## amorphous SiO2 with 4.1 Si-CH3 per nm², etch step (*O)3Si(CH3) + HF(g) → (*O)2SiF(CH3) + *OH (HF breaking the Si-O back bond), at the Si that starts bonded to O at 1.61, O at 1.64, O at 1.66 and C at 1.84 Å, whose 1.66 Å bond breaks, 1.45 nm² cell
transition-state theory on r2SCAN+rVV10 results
remark: this method missed its lab check on barriers; may include the release of crowding strain; one patch of a glass that a learned potential made; one site of one small amorphous model
log10(r/s⁻¹) for barrier crossing per vacant site from the gas at 1 Torr and 25 °C: -10.2
log10(r/s⁻¹) for barrier crossing per vacant site from the gas at 1 Torr and 250 °C: -4.7
log10(r/s⁻¹) for barrier crossing per vacant site from the gas at 1 Torr and 600 °C: -1.7
log₁₀ of the surface reaction rate constant k (s⁻¹) from the adsorbed state at 25 °C: -7.5
log₁₀ of the surface reaction rate constant k (s⁻¹) from the adsorbed state at 250 °C: 0.8
log₁₀ of the surface reaction rate constant k (s⁻¹) from the adsorbed state at 600 °C: 5.2

## clean Si(001)-2×1, strained by +1.5% in its plane, reaction Ge2H6(g) → GeH3* + GeH3* (dissociative adsorption; the two halves go to facing atoms of two dimer rows) at whichever two nearby dimer atoms give the lowest path (bare Si and bare Si), 2.44 nm² cell
transition-state theory on rev-vdW-DF2//r2SCAN+rVV10 results
remark: r2SCAN+rVV10 missed its lab check on barriers; a barrierless path may exist; a spin crossing wasn't calculated; the path was followed in a higher electronic state
log10(rate/s⁻¹) per free site from the gas at 1 Torr, 400 °C: 2.2
log10(rate/s⁻¹) per free site from the gas at 1 Torr, 600 °C: 2.2
log10(rate/s⁻¹) per free site from the gas at 1 Torr, 800 °C: 2.3
log10(rate/s⁻¹) per free site from the gas at 1 Torr, 1000 °C: 2.4
log10 k (s⁻¹) for barrier crossing from the adsorbed state, 400 °C: 9.4
log10 k (s⁻¹) for barrier crossing from the adsorbed state, 600 °C: 10.1

## 2×1-reconstructed Si(001), otherwise H-terminated, reaction H2O(g) → OH* + H* (dissociative adsorption) at the two atoms of one dimer (bare Ge and bare Ge), surface supercell of 2.36 nm²
transition-state theory on HSE06-D3(BJ)//r2SCAN+rVV10 results
remark: r2SCAN+rVV10 missed its lab check on barriers
log10(rate/s⁻¹) per free site from the gas at 1 Torr, 400 °C: 1.0
log10(rate/s⁻¹) per free site from the gas at 1 Torr, 600 °C: 1.3
log10(rate/s⁻¹) per free site from the gas at 1 Torr, 800 °C: 1.6
log10(rate/s⁻¹) per free site from the gas at 1 Torr, 1000 °C: 1.8
log10 k (s⁻¹) for barrier crossing from the adsorbed state, 400 °C: 7.0
log10 k (s⁻¹) for barrier crossing from the adsorbed state, 600 °C: 8.1

## chlorine-terminated Ge(001)-2×1 surface, reaction H2(g) + Cl* → H* + HCl(g) (exchange with a surface group; the two bonds swap partners) at a surface Ge atom, surface supercell of 2.56 nm²
transition-state theory on HSE06-D3(BJ)//r2SCAN+rVV10 results
remark: not checked against measurements
log10(rate/s⁻¹) per free site from the gas at 1 Torr, 300 °C: -10.7
log10(rate/s⁻¹) per free site from the gas at 1 Torr, 400 °C: -8.5
log10(rate/s⁻¹) per free site from the gas at 1 Torr, 500 °C: -6.8